DFT results

Compound	Symmetry	Case	Theory	Remark	IP [eV]
Mg$_2$Si$_5$N$_8$ (001) surface	#9	Si-terminated, with N beneath, from the bulk band edges	r2SCAN	-	5.90
ZnMgS$_2$ (10$\bar{1}$0) surface	#156	MgS-terminated, with ZnS beneath, from the bulk band edges	r2SCAN	-	5.98
orthorhombic BaDy2NiO5 (100) surface	Immm	terminated by BaDy2NiO5 over BaDy2NiO5, from the bulk band edges	HSE06	4f levels left out	4.54
AlBiBa$_2$S$_5$ (100) surface	#36	AlBiBa2S5-terminated, with AlBiBa2S5 beneath, from the bulk band edges	HSE06	-	5.25
half-Heusler SnAuEr (311) surface	-	terminated by half a plane of Au, with Er beneath, from the bulk band edges	r2SCAN	4f levels left out	3.06
InAgTeSe (110) surface	#9	Ag-terminated, with Te beneath, from the bulk band edges	r²SCAN+rVV10	-	5.32
BaPr2MnS5	I4/mcm	(101) surface, ending in S over BaMn, from the bulk band edges	HSE06	4f levels left out	4.95
AlAgTeSe (110) surface	#9	Se-terminated, with Al beneath, from the bulk band edges	HSE06	-	6.01
SrBi$_2$Ta$_2$O$_9$ (strontium bismuth tantalate)	#41	(010) surface plane, SrO-terminated, with 2 O beneath, from the bulk band edges	HSE06	-	4.43
Sc$_4$Ba$_3$O$_9$ (02$\bar{2}$7) surface	#166	Sc4Ba3O9-terminated, with Sc4Ba3O9 beneath, from the bulk band edges	HSE06	-	5.18
Li4Ca2MgSi2N6	C2/m	(001) surface, ending in Li2Si over N, from the bulk band edges	HSE06	-	4.07
Nd3CuGeS7	P63	(10-10) surface, ending in S over S and Nd, from the bulk band edges	r2SCAN	4f levels left out	5.72
RbNdW2O8	C2/c	(20-1) surface, ending in O (out of 3 O) over 2 O (out of 3 O), W, O, RbNd, O, W, 3 O, 3 O and W, from the bulk band edges	r2SCAN	4f levels left out	6.91
TaCu$_2$AgS$_4$ (001) surface	#111	terminated by half a plane of Ag, with 2 S beneath, from the bulk band edges	HSE06	-	4.79
In$_2$SeS$_2$ (110) surface	#109	In-terminated, with half a plane of S and Se beneath, from the bulk band edges	r²SCAN+rVV10	-	6.06
hexagonal barium hydride (10$\bar{1}$0) surface	-	terminated by half a plane of H, with BaH beneath, from the bulk band edges	HSE06	-	4.33